First-principles data

InGaB2P4 [Amm2]
functional: HISS
elastic Debye temperature: 573.8 K